tetragonal ZnCo (P4/mmm) was studied in optB88-vdW (remark: doubtful), where its net moment equals 0.52 μB per atom.
Within DFT-LDA, trigonal RuBaSbO$_{6}$ (P312) is found to have a net moment of 0.29 μB per atom.
Within HSE06 hybrid DFT, Ni3In (P63/mmc) (at 4 GPa) is found to have a net moment of 0.42 μB per atom.
Within r2SCAN+D3(BJ), C14H8CuN6O2 (P-1) (at 3 GPa) is found to have a net moment of 0.03 μB per atom.
Within GGA-PBEsol, cubic CoUBa$_{2}$O$_{6}$ (Fm-3m) is found to have a net moment of 0.30 μB per atom.
Within vdW-DF-cx, BaRuO4 (I41/amd) is found to have a net moment of 0.00 μB per atom.
CrFe2Ni5 (I4/mmm) (-3% biaxial strain in the (001) plane) was studied in PBEsol+SOC (remark: doubtful), where its net moment equals 0.63 μB per atom.
cubic Ni$_{3}$Ta (Pm-3m) (cell parameters taken from TaRh$_{3}$) was studied in r2SCAN meta-GGA, where its net moment equals 0.24 μB per atom.
Mn4NiC2As (P-6m2) (+0.8% biaxial strain in the (11-20) plane) was studied in HISS, where its net moment equals 1.56 μB per atom.
Within HSE06 hybrid DFT, cubic ZnMnIn$_{2}$F$_{6}$ (Fm-3m) is found to have a net moment of 0.50 μB per atom.
triclinic C$_{12}$H$_{14}$MnN$_{4}$O$_{14}$ (P-1) was studied in r2SCAN+rVV10+SOC, where its net moment equals 0.11 μB per atom.
tetragonal Cr$_{2}$V$_{5}$Mn (I4/mmm) (cell parameters taken from TiV$_{5}$Cr$_{2}$) was studied in r2SCAN+rVV10 (remark: doubtful), where its net moment equals 0.09 μB per atom.
monoclinic Zr$_{2}$HfCr$_{2}$S$_{8}$ (C2/m) was studied in DFT-LDA, where its net moment equals 0.43 μB per atom.
Within GGA-PBEsol, cubic CoO (cobaltous oxide) (F-43m) (magnetic configuration: parallel) (remark: doubtful) is found to have a net moment of 0.91 μB per atom.
CeCu2Pb2 (I4/mmm) was studied in r2SCAN meta-GGA, where its net moment equals 0.21 μB per atom.
Within HSEsol, tetragonal In$_{2}$AgMnTe$_{4}$ (I-42m) ((001) biaxial strain, ε$_{∥}$ = +3%, ε$_{⊥}$ = 0) is found to have a net moment of 0.51 μB per atom.